Computed values

gaseous SiMe(OH)3 (name: trihydroxy(methyl)silane) was studied in ωB97X-D3(BJ), where its largest O–Si–O bond angle equals 113 °.